Calculated properties

Ba$_4$Hg$_2$BiAsSb$_2$ (space group Pm) by r2SCAN meta-GGA => lattice constant a 8.593 Å, lattice constant b 4.926 Å, lattice constant c 9.162 Å, density 6.631 g/cm³, mean distance to the nearest neighbour 3.089 Å, β of the conventional cell 107.4 °
AlGe (space group Cm) by r2SCAN meta-GGA => lattice constant a 7.977 Å, lattice constant b 2.998 Å, lattice constant c 7.949 Å, density 3.972 g/cm³, mean distance to the nearest neighbour 2.486 Å, β of the conventional cell 118.8 °